compound & space group & method & remark & result \\
\hline
CdSc2O & R3m & r²SCAN & - & electronic density of states near the Fermi level (within about 0.2 eV) 0.635 states/eV per atom; average Fermi velocity 2.886 10⁵ m/s; intraband plasma frequency ω_p (isotropic average) 3.296 eV; ω_p (basal plane) 3.869 eV; ħω_p,c 1.624 eV; ρ_0λ averaged over transport directions 17.55 10⁻¹⁶ Ω m² \\
TiCuZnIn & F-43m & MACE-MPA-0 (machine-learned potential) & without LO-TO splitting & top zone-centre optical mode 178 cm^-1 \\